Calculated properties

Within GGA-PBEsol, a Mo substitutional on Al in corundum (Al<sub>2</sub>O<sub>3</sub>) (defect charge of +3) is found to have an on-site force constant of Mo (softest direction) of 36.1 eV/Å², an on-site force constant of Mo (intermediate direction) of 42.2 eV/Å² and an on-site force constant of Mo (stiffest direction) of 42.2 eV/Å². Within transition-state theory on optB88-vdW//r2SCAN+rVV10, the reaction Ru(tmm)(CO)3 → Ru(tmm)(CO)2* + CO (Ru(tmm)(CO)3 = tricarbonyl(trimethylenemethane)ruthenium) at a full inhibitor layer of (dimethylamino)trimethylsilane (bound by SiMe3(NMe2) + H* → SiC3H9* + C2H7N; 2.5 per nm²), less one molecule per cell, on a-Si<sub>2</sub>N<sub>2</sub>O (NH<sub>2</sub>: 1.7 nm⁻², OH: 3.4 nm⁻², NH: 3.4 nm⁻²) (10 Pa gas pressure, 1.18 nm² cell) (remark: not checked against measurements; its edge-sharing tetrahedra may be unusually reactive; one patch of a glass that a learned potential made; the slab has a lower form; with estimated vibrations) is found to have a Arrhenius activation energy of the reaction from the adsorbed state (250 °C) of 1.78 eV, a log10 of the rate constant of the reaction from the adsorbed state in s⁻¹ (250 °C) of -3.4, a log10 of the reverse rate constant in s⁻¹ (250 °C) of 7.9, a Arrhenius activation energy of desorption of the gaseous product (250 °C) of 0.32 eV, a log10 of the rate constant of desorption of the gaseous product in s⁻¹ (250 °C) of 10.3 and a log10 of the reaction probability per collision (250 °C) of -14.5. An O atom (bonded to 2 In and 1 Ga; 2.91 Å from the defect) at interstitial H (charge -1; as a hydroxyl; nearest metals In at 2.4 Å, In at 2.5 Å, Ga at 2.9 Å, Ga at 2.9 Å and In at 3.1 Å) in amorphous 4:2:3 indium-gallium-zinc oxide was studied in r²SCAN (remark: not checked against measurements; a learned potential made the glass; it may ionize in a larger cell; metals trap two of the electrons, and in HSE06 such forms are almost never as stable as charge +1; includes a lasting rearrangement of the glass; without the cell's charged background, about 0.2 eV higher per unit of positive charge; with the core hole its sign may differ), where its initial-state O 1s binding-energy shift (relative to its element's mean in the defect-free film) equals -0.02 eV and its initial-state O 1s binding-energy shift (relative to the same atom without the defect) equals 0.42 eV. An ordered monolayer of the carboxylic acid C9H18O2 (R-COOH → RCOO* + ½ H2, R = octyl) on bare Co(0001) (5.44 molecules per nm², 2 per cell) was studied in BEEF-vdW on rev-vdW-DF2 geometries (remark: not checked against measurements; uncertain by about 0.2 μB), where its change in the ferromagnetic slab's spin moment on coating equals 0.0 μB per molecule. Migration of the Ta<sub>Zr</sub>–V<sub>Zr</sub> pair in rock-salt ZrN (path: the lowest for long-range travel) was studied in RPBE (remark: a rival form or path lies close; not checked against measurements), where its migration volume (positive if pressure raises the barrier) equals 10.0 Å³, its slope of the migration barrier with tensile biaxial strain in the (001) plane (minimum over orientations) equals -342 meV/%, its slope of the migration barrier with tensile biaxial strain in the (001) plane (maximum over orientations) equals -175 meV/%, its slope of the migration barrier with tensile strain under uniaxial stress along [100] (minimum over orientations) equals -141 meV/% and its slope of the migration barrier with tensile strain under uniaxial stress along [100] (maximum over orientations) equals -3 meV/%. A defect pair of a F substitutional on O and a H interstitial in HfSiO<sub>4</sub> in I4<sub>1</sub>/amd (energetically preferred configuration in each charge state) was studied in r²SCAN (remark: not checked against measurements), where its relaxation volume (charge 0) equals 2.3 Å³, its slope of the formation energy with tensile biaxial strain in the (001) plane (charge 0) equals -2 meV/%, its slope of the formation energy with tensile strain under uniaxial stress along [100] (charge 0, minimum over orientations) equals -8 meV/% and its slope of the formation energy with tensile strain under uniaxial stress along [100] (charge 0, maximum over orientations) equals 6 meV/%. Within HSE06 on r2SCAN geometries, Si (Fd-3m) with Bi on 3.12% of the Si sites (1.5×10²¹ cm⁻³) (periodic array of neutral dopants, at the undoped r2SCAN lattice, no spin-orbit coupling) (remark: this method missed its lab check) is found to have a Fermi level above the valence band edge of 1.377 eV, an optical effective mass of the electrons of 0.348 m_e and a unscreened plasma energy of 2.48 eV. An O atom (neighbours Zn at 1.97 Å (which has 3 O), In at 2.12 Å (5 O), In at 2.23 Å (5 O), In at 2.27 Å (6 O); 2.7 Å from the defect) at an O vacancy (charge +2; the missing O was bonded to 2 In and 2 Zn; nearest metals Zn at 2.3 Å, In at 2.5 Å, In at 2.7 Å, Zn at 3.1 Å and Zn at 3.2 Å) in amorphous In-Zn oxide (In:Zn = 1:1) was studied in r2SCAN with a full core hole (remark: such values missed their lab check; a learned potential made the glass), where its shift of the onset of the O K-edge absorption (relative to the same atom without the defect) equals -0.12 eV and its shift of the centroid of the O K-edge absorption (relative to the same atom without the defect) equals 0.01 eV. Within DD-PBE0 + transition-state theory with r2SCAN prefactors, H interstitial in amorphous Ga-Zn-O (Ga:Zn = 2:1) (N = 168 atoms, sample 2) (remark: a learned potential made the glass; the activation energy is too high, to judge by measurements) is found to have a log10 of the defect's diffusivity in cm²/s (charge +1, at 100 °C) of -16.8, a log10 of the defect's diffusivity in cm²/s (charge +1, at 200 °C) of -13.6, a log10 of the defect's diffusivity in cm²/s (charge +1, at 300 °C) of -11.5 and a log10 of the defect's diffusivity in cm²/s (charge +1, at 400 °C) of -10.1. The reaction Ru(EtCp)2 → C14H17Ru* + H* (by C-H scission, on the surface's metal atoms; Ru(EtCp)2 = bis(ethylcyclopentadienyl)ruthenium) at a full inhibitor layer of hexanethiol (bound by HexSH → C6H13S* + ½ H2; 5.6 per nm²), less one molecule per cell, on bare TiN(100) surface (10 Pa gas pressure, 1.78 nm² cell) was studied in transition-state theory on rev-vdW-DF2//r2SCAN+rVV10 (remark: not checked against measurements; from a constrained structure, not a true saddle; with estimated vibrations), where its Arrhenius activation energy of the reaction from the adsorbed state (250 °C) equals 3.30 eV, its log10 of the rate constant of the reaction from the adsorbed state in s⁻¹ (250 °C) equals -18.3 and its log10 of the reaction probability per collision (250 °C) equals -32.3. A Ga atom (in C4H10Ga; bonded to 2 C, and to 3 Ru of the surface) of reacted GaEt3 (split into C4H10Ga (on Ru) and C2H5 (on Ru)) on Ru(0001) with a quarter monolayer of atomic oxygen adsorbed at hcp hollows in a (2×2) arrangement (surface coverage 0.99 nm⁻²) was studied in PBEsol ΔSCF on r2SCAN+rVV10 geometries (remark: not checked against measurements; other products may be lower), where its core-level Ga 2p3/2 binding-energy shift (relative to Ga bonded to 3 C in gaseous GaEt3, after adding the adsorbate-free surface's work function) equals -1.47 eV. ZrI4 adsorbed on bare Cu(111) (coverage 1.14 per nm², intact) was studied in r2SCAN+rVV10, where its deformation energy of the surface equals 0.25 eV, its deformation energy of the adsorbate equals 2.48 eV, its interaction energy of the deformed adsorbate and surface equals -5.74 eV, its nonlocal dispersion term of the adsorption energy equals -1.10 eV, its zero-point energy change on adsorption equals 0.00 eV and its highest harmonic wavenumber of the adsorbate equals 284 cm-1.